DFT results

[HSE06 on r2SCAN geometries] amorphous form of InGaZnO4, O atom (neighbours Ga at 1.82 Å (which has 4 O), Ga at 1.86 Å (4 O), In at 2.23 Å (6 O); 2.54 Å from the defect) at an O vacancy holding one H (charge +1; as H on metal; the missing O was bonded to 1 In, 1 Ga and 2 Zn; nearest metals Ga at 2.0 Å, Zn at 2.2 Å, Zn at 2.4 Å, In at 3.0 Å and Ga at 3.1 Å) (remark: such values missed their lab check; a learned potential made the glass): ¹⁷O QCC (C_Q) = 5.40 MHz, η (EFG) = 0.54